Computed values

compound	space group	case	functional	remark	result
Ba3PbW2O6F8	P1	lattice parameters set to Ba3CaW2O6F8 values	DFT-LDA	-	hole effective mass mh* harmonically averaged over directions 3.930 m0
C10H34N4Rb2O22P4	P-1	-	TASK	doubtful	hole effective mass mh* harmonically averaged over directions 8.133 m0
Cd2TeSO8	P-4m2	at 1 GPa	SOGGA	doubtful: the cell may not be fully relaxed	hole effective mass mh* harmonically averaged over directions 9.239 m0
MgCdSSe	R3m	on the lattice of MgZnSSe	r2SCAN meta-GGA	-	hole effective mass mh* harmonically averaged over directions 0.478 m0
ordered AgAl0.5Ga0.5O2	R-3m	-	DFT (PBEsol)	doubtful	hole effective mass mh* harmonically averaged over directions 0.714 m0
La6UO12	R-3	+1% biaxial strain in the (0001) plane	r2SCAN meta-GGA	-	hole effective mass mh* harmonically averaged over directions 3.321 m0; total energy per atom referenced to zero strain 2.413 meV atom⁻¹; mean biaxial stress (tension positive) 2.302 GPa
Na5PO4Te	P4/nmm	-	r2SCAN meta-GGA	doubtful	hole effective mass mh* harmonically averaged over directions 1.683 m0
CH3N3O2Se	P-1	-	DFT-LDA	doubtful	hole effective mass mh* harmonically averaged over directions 3.853 m0